1. β-Si3N4(0001) with 6.0 OH/nm² and 6.0 NH/nm², reaction O-H* + SiMe3(NMe2) → O-SiMe3* + HNMe2 (SiMe3(NMe2) = (dimethylamino)trimethylsilane), 1.50 nm² supercell, gas pressure 10 Pa: transition-state theory on HSE06-D3(BJ)//r²SCAN+rVV10 (remark: r2SCAN+rVV10 missed its lab check on sticking probabilities; a higher saddle may lie on the way; the saddle covers only part of the step; the slab has a lower form) log10 of net reaction events per site per second at 150 °C, disregarding competing reactions -0.4, log10 of net reaction events per site per second at 250 °C, disregarding competing reactions -0.9, log10 of net reaction events per site per second at 350 °C, disregarding competing reactions -1.2, log10 of net reaction events per site per second at 450 °C, disregarding competing reactions -1.4
2. amorphous SiO2 film surface with an areal OH density of 4.1/nm², reaction O-H* + Ru(EtCp)2 → O-Ru(EtCp)* + EtCpH (Ru(EtCp)2 = bis(ethylcyclopentadienyl)ruthenium) at a full inhibitor layer of butyl(dimethylamino)dimethylsilane (bound by SiMe2(nBu)(NMe2) + H* → SiC6H15* + C2H7N; 2.1 per nm²), 1.45 nm² supercell, gas pressure 10 Pa: transition-state theory on optB88-vdW//r²SCAN+rVV10 (remark: not checked against measurements; an unconfirmed saddle; one patch of a glass that a learned potential made; the separated products may be too high; the slab has a lower form; with estimated vibrations) log10 of net reaction events per site per second at 150 °C, disregarding competing reactions -22.4, log10 of net reaction events per site per second at 250 °C, disregarding competing reactions -18.5, log10 of net reaction events per site per second at 350 °C, disregarding competing reactions -16.0
3. amorphous Al2O3 with 7.2 OH per nm², reaction Mo(CO)6 → Mo(CO)5* + CO at a full inhibitor layer of pivalic acid (bound by tBuCOOH + OH* → C5H9O2* + H2O; 3.6 per nm²), 1.11 nm² cell, gas at 10 Pa: transition-state theory on r²SCAN+rVV10 (remark: not checked against measurements; from a constrained structure, not a true saddle; one patch of a glass that a learned potential made; the final products' energy is unknown; the slab has a lower form; with estimated vibrations) log10 of net reaction events per site per second at 150 °C, disregarding competing reactions -65.8, log10 of net reaction events per site per second at 250 °C, disregarding competing reactions -53.3, log10 of net reaction events per site per second at 350 °C, disregarding competing reactions -44.7
4. clean (0001) surface of ruthenium, reaction Ru(dmpd)2 → C14H21Ru* + H* (by C-H scission; Ru(dmpd)2 = bis(2,4-dimethylpentadienyl)ruthenium) at a full inhibitor layer of acetic acid (bound by AcOH → C2H3O2* + ½ H2; 7.6 per nm²), 1.57 nm² supercell, gas pressure 10 Pa: transition-state theory on r²SCAN+rVV10 (remark: not checked against measurements; from a constrained structure, not a true saddle; the final products' energy is unknown; the inhibitors move aside, over an unknown barrier; with estimated vibrations) log10 of net reaction events per site per second at 150 °C, disregarding competing reactions -47.3, log10 of net reaction events per site per second at 250 °C, disregarding competing reactions -38.8, log10 of net reaction events per site per second at 350 °C, disregarding competing reactions -33.0
5. amorphous Ta2O5 film surface with an areal OH density of 4.7/nm², reaction AcOH* → AcOH at a full inhibitor layer of acetic acid (bound by AcOH + OH* → C2H3O2* + H2O; 3.9 per nm²), 1.27 nm² supercell: transition-state theory on optB88-vdW//r²SCAN+rVV10 (remark: r2SCAN+rVV10 missed its lab check on layers' densities and losses; an unconfirmed saddle; one patch of a glass that a learned potential made; the loss may only thin the layer; the saddle may be that of another motion; the slab has a lower form; with estimated vibrations) log10 of net reaction events per site per second at 150 °C, disregarding competing reactions 2.1, log10 of net reaction events per site per second at 250 °C, disregarding competing reactions 4.3, log10 of net reaction events per site per second at 350 °C, disregarding competing reactions 5.7, log10 of net reaction events per site per second at 450 °C, disregarding competing reactions 6.8
6. clean (110) surface of tungsten, reaction [S]* + AlMe2(OiPr) → Me* + [S]AlMe(OiPr)* (AlMe2(OiPr) = isopropoxodimethylaluminium) at a full inhibitor layer of butanethiol (bound by BuSH → C4H9* + S* + ½ H2; 2.7 per nm²), 1.48 nm² supercell, gas pressure 10 Pa: transition-state theory on r²SCAN+rVV10 (remark: not checked against measurements; an unconfirmed saddle; the product can fall back, so it assumes a further step that takes 1 s; the separated products may be too high; with estimated vibrations) log10 of net reaction events per site per second at 150 °C, disregarding competing reactions -17.4, log10 of net reaction events per site per second at 250 °C, disregarding competing reactions -17.1, log10 of net reaction events per site per second at 350 °C, disregarding competing reactions -16.9
7. amorphous HfO2 film surface with an areal OH density of 6.7/nm², reaction O-H* + MoO2Br2 → O-MoOBr2(OH)*, 1.19 nm² supercell, gas pressure 10 Pa: transition-state theory on HSE06-D3(BJ)//r²SCAN+rVV10 (remark: r2SCAN+rVV10 missed its lab check on sticking probabilities; one patch of a glass that a learned potential made; the product can fall back, so it assumes a further step that takes 1 s) log10 of net reaction events per site per second at 150 °C, disregarding competing reactions -2.4, log10 of net reaction events per site per second at 250 °C, disregarding competing reactions -1.9, log10 of net reaction events per site per second at 350 °C, disregarding competing reactions -1.5, log10 of net reaction events per site per second at 450 °C, disregarding competing reactions -2.0
8. bare TiN(100) slab, reaction Zr(NMe2)4 → C8H23N4Zr* + H* (by C-H scission, on the surface's metal atoms; Zr(NMe2)4 = tetrakis(dimethylamido)zirconium) at a full inhibitor layer of aniline (bound by aniline → C6H6N* + ½ H2; 4.5 per nm²), 1.78 nm² supercell, gas pressure 10 Pa: transition-state theory on optB88-vdW//r²SCAN+rVV10 (remark: not checked against measurements; a higher saddle may lie on the way; an unconfirmed saddle; assumes that the H is carried off; its electronic state is in doubt; with estimated vibrations) log10 of net reaction events per site per second at 150 °C, disregarding competing reactions -32.4, log10 of net reaction events per site per second at 250 °C, disregarding competing reactions -27.7, log10 of net reaction events per site per second at 350 °C, disregarding competing reactions -24.5